{"compound": "Nb3W4Mo", "space_group": "I4/mmm", "method": "SOGGA", "density of states within about 0.4 eV of the Fermi energy [states/eV per atom]": 0.515}
{"compound": "BaNi2Si", "space_group": "Pmmn", "method": "r²SCAN", "formation enthalpy [eV atom⁻¹]": -0.48}
{"compound": "C12H16CdN2S8", "space_group": "C2/m", "method": "r2SCAN+D3(BJ)", "remark": "doubtful", "mh* (harmonic average over directions) [m0]": 3.084}
{"compound": "HfPdBi", "space_group": "P-62m", "method": "AM05", "density of states within about 0.2 eV of the Fermi energy [states/eV per atom]": 0.760}
{"compound": "La2Ti2O5Se2", "space_group": "I4/mmm", "method": "B3PW91", "theoretical band gap [eV]": 1.65}
{"compound": "C10H8BCl2N2", "space_group": "P-1", "system": "at 2 GPa", "method": "HSE06+D3", "theoretical lowest direct bandgap [eV]": 0.476}
{"compound": "TiBr2I2", "space_group": "Cmmm", "system": "+1.8% shear strain between [001] and [100]", "method": "rev-vdW-DF2", "remark": "doubtful: the gap is so narrow that the bands may be inverted", "mh* (harmonic average over directions) [m0]": 1.207}
{"compound": "BaCeMn2O6", "space_group": "P4/mmm", "method": "HSE", "theoretical band gap [eV]": 0.00}